Calculations on Nb on Si's site in Pd2Si in P-62m (the lowest of the inequivalent sites, rich limits set by the pure elements or spontaneous vacancies, ignoring other compounds) with r2SCAN (remark: not checked against measurements) yield a dissolution energy of Nb from bulk Nb (Pd-rich) of -0.09 eV and a dissolution energy of Nb from bulk Nb (Si-rich) of 1.99 eV.